compound; symmetry; case; theory; remark; result
hexagonal tantalum disilicide (TaSi2); P6222, no. 180; C40 crystal, shear plane (0001), shear direction [-12-10], cell otherwise free to relax; r²SCAN; -; "strain normal to the shear plane at 1.4% shear strain 0.0 %; strain normal to the shear plane at 3.5% shear strain 0.1 %; strain normal to the shear plane at 7% shear strain 0.3 %; strain normal to the shear plane at 10.5% shear strain 0.6 %; strain normal to the shear plane at 14% shear strain 1.1 %; strain normal to the shear plane at 17.5% shear strain 1.7 %"
WC; P-6m2; WC-type structure, in shear on (10-10) along [0001], other stresses relaxed; r²SCAN; -; "strain normal to the shear plane at 15.1% shear strain 2.0 %; strain normal to the shear plane at 17.5% shear strain 2.7 %"
cubic aluminum phosphide (AlP); F-43m, no. 216; (111)[1-10] shear loading, all other σij = 0; r²SCAN; -; "strain normal to the shear plane at 21% shear strain -0.1 %; strain normal to the shear plane at 24.5% shear strain -0.4 %; strain normal to the shear plane at 28% shear strain -0.7 %; strain normal to the shear plane at 31.5% shear strain -1.0 %; strain normal to the shear plane at 35% shear strain -1.4 %; strain normal to the shear plane at 38.5% shear strain -2.0 %"
FeAl; Pm-3m; in shear on (110) along [001], other stresses relaxed; r²SCAN; "a lower, probably false magnetic state was set aside; run without spin, though a magnetic state lies lower at the highest stress"; "strain normal to the shear plane at 1.4% shear strain 0.0 %; strain normal to the shear plane at 3.5% shear strain 0.2 %; strain normal to the shear plane at 7% shear strain 0.7 %; strain normal to the shear plane at 10.5% shear strain 1.6 %; strain normal to the shear plane at 14% shear strain 2.7 %"
orthorhombic disilicon dinitride oxide (Si2N2O); Cmc21, no. 36; sinoite structure, axes c < b < a, shear on (100) along [001], other stresses relaxed; r²SCAN; -; "strain normal to the shear plane at 21% shear strain -1.3 %; strain normal to the shear plane at 24.5% shear strain -1.9 %; strain normal to the shear plane at 28% shear strain -2.5 %; strain normal to the shear plane at 31.5% shear strain -3.4 %; strain normal to the shear plane at 32.4% shear strain -3.7 %; strain normal to the shear plane at 33.2% shear strain -4.0 %"
cubic trimolybdenum silicide (Mo3Si); Pm-3n, no. 223; Cr3Si structure, sheared on the (001) plane in the [010] direction, all other stresses zero; r²SCAN; -; "strain normal to the shear plane at 21% shear strain 1.9 %; strain normal to the shear plane at 24.5% shear strain 2.6 %; strain normal to the shear plane at 28% shear strain 3.6 %"
InP; F-43m; ordered alloy with Sb on 1 of 8 P sites, neutral In8P7Sb cell of symmetry F-43m, in shear on (111) along [11-2], other stresses relaxed; r²SCAN; -; "strain normal to the shear plane at 21% shear strain -0.3 %; strain normal to the shear plane at 24.5% shear strain -0.5 %; strain normal to the shear plane at 28% shear strain -0.8 %; strain normal to the shear plane at 29.8% shear strain -0.9 %; strain normal to the shear plane at 31.5% shear strain -1.1 %; strain normal to the shear plane at 33.2% shear strain -1.2 %"